Computed values

Compound  Symmetry  System  Theory  Remark  Result
gaseous CF2BrI  -  name: bromodifluoroiodomethane  G0W0@ωB97X-D3(BJ)//ωB97X-D3(BJ)  not checked against measurements  binding energy of the occupied level numbered 10 from the HOMO, degenerate sets counted once 22.0 eV; binding energy of the occupied level numbered 11 from the HOMO, degenerate sets counted once 23.4 eV; binding energy of the occupied level numbered 12 from the HOMO, degenerate sets counted once 26.2 eV; binding energy of the occupied level numbered 13 from the HOMO, degenerate sets counted once 38.5 eV; binding energy of the occupied level numbered 14 from the HOMO, degenerate sets counted once 40.3 eV
regular Si atom (as a self-trapping site) near the interface of amorphous HfO2 on amorphous SiO2  -  2.9 Å into the amorphous SiO2 from interface 1, at a site bonded to 4 O  HSE06  one site in one model  integrated spin density in charge state -2 0.00 μB
w-aluminum nitride  -  Mn_Al, charge 0, spin 2, about C3v symmetry, nucleus: Al with 4 N at 1.89 to 1.90 Å, 4.35 Å from the atom with the most spin, mean of 3 alike  DD-PBE0 on HSE06 geometries  -  aluminum-27 nuclear quadrupole coupling eQV_zz/h 1.60 MHz; integrated spin magnetization in the atom's Voronoi volume 0.000 electrons
a-In-Zn-O (cation ratio In:Zn = 1:5)  -  In atom (bonded to 4 O and 1 H; to 5 O without the defect; 1.82 Å from the defect) at an O vacancy holding one H (charge -1; as H on metal; the missing O was bonded to 1 In and 3 Zn; nearest metals Zn at 1.7 Å, Zn at 1.9 Å, In at 2.1 Å, Zn at 2.6 Å and Zn at 2.9 Å)  r2SCAN  such values missed their lab check, which had only other elements; a learned potential made the glass; it may ionize in a larger cell; metals trap two of the electrons, and in HSE06 such forms are almost never as stable as charge +1  quadrupole coupling constant C_Q of ¹¹⁵In -317 MHz; ηQ 0.63
zinc-blende GaAs  F-43m  Pd on Ga's site, net spin 3 μB at charge 0 and 2 μB at charge -1  HSE06  the spin is unsure  charge-state transition level (0/-) referenced to the VBM 0.54 eV; charge-state transition level (0/-) under the CBM 0.81 eV
the gas-phase protolysis Ti(N(CH3)2)3Cp + N2H4 → Ti(N(CH3)2)2(NH2NH)Cp + HN(CH3)2  -  -  ωB97M-V//ωB97X-D3(BJ)  this method missed its lab check on activation energies  activation enthalpy at 298 K relative to the separated reactants on the singlet surface 65.4 kJ/mol
5-atom Mg nucleus on a Pt(111) substrate  -  lowest heaped or upright form  r2SCAN+rVV10  the program warned about an electronic state  minimum Mg-Mg interatomic distance in the cluster 3.00 Å; shortest interatomic distance to Pt in the surface 2.53 Å; total Bader charge of the cluster 4.52 e; ms of the cluster (Hirshfeld, net) 0.0 μB; adhesion energy relative to the free cluster frozen in its supported geometry (positive = bound) 12.83 eV
second transition state in the aqueous oxidation of the Si-Ge bond of Si(GeH3)3-GeH3 (a cluster model of SiGe) by H2O2 with F⁻  -  3 further explicit waters, etchant at 1 mol/L, its parts already together, multistep oxidation; at this point: Ge-O forms, Si-Ge breaks, O-O breaks and H transfer  ωB97M-V/SMD//B3LYP-D4  -  Si-Ge Wiberg bond order (bond to the leaving group) 0.71; net atomic charge of the silicon centre from intrinsic atomic orbitals 0.42 e; intrinsic atomic orbital (IAO) charge of the departing germanium 0.21 e